Calculated properties

monoclinic Li3PaSn2Se6 (#12)
functional: r2SCAN meta-GGA
avg. Bader charge (Li): 0.91 e
avg. Bader charge (Pa): 2.14 e
avg. Bader charge (Sn): 0.98 e
avg. Bader charge (Se): -1.14 e